Computed values

When the rhombohedral LiNiCuZnSb2(0001) surface (R3m, No. 160) is calculated with r2SCAN, the adsorption energy of whole H2 in r2SCAN is -0.06 eV.
When the orthorhombic YbPtGaAl(001) surface (Pnma, No. 62) is calculated with r2SCAN, the adsorption energy of whole H2 in r2SCAN is -0.13 eV.
When the monoclinic HfO2(11-1) surface is calculated with r2SCAN, the adsorption energy of whole H2 in r2SCAN is -0.15 eV.
We ran r2SCAN on the tetragonal Mg9Ni4Cu5Sb9(110) surface (I-4m2, No. 119) and found that its adsorption energy of whole H2 in r2SCAN is -0.23 eV.
We ran r2SCAN on the (010) surface of CaLa2SnO6 (P21/c) and found that its adsorption energy of whole H2 in r2SCAN is -0.14 eV.
We ran r2SCAN on the orthorhombic Sr3O2Te(011) surface (Immm, No. 71) and found that its adsorption energy of whole H2 in r2SCAN is -0.09 eV.
We ran r2SCAN on the trigonal Ti4RuSe8(0001) surface (P-3m1, No. 164) and found that its adsorption energy of whole H2 in r2SCAN is -0.19 eV.
When the (010) surface of Pr3Tb3Al2Br6 (Fmmm) is calculated with r2SCAN, the adsorption energy of whole H2 in r2SCAN is -0.32 eV.